First-principles data

| formula | case | functional | remark | out-of-plane IR intensity per cell [km/mol] |
|---|---|---|---|---|
| α-cristobalite SiO2(101) with a single-silanol density of 4.9 nm⁻² | band of the skeletal bend at C bonded to Mo and O (mixed with the skeletal bend at Mo bonded to five C and O; the highest in wavenumber of 4 such; one mode per cell) at the reacting site after the step Mo(CO)6 → Mo(CO)5* + CO, supercell cross-section 1.6 nm² | rev-vdW-DF2 | not checked against measurements; the product may have lower forms | 7.4 |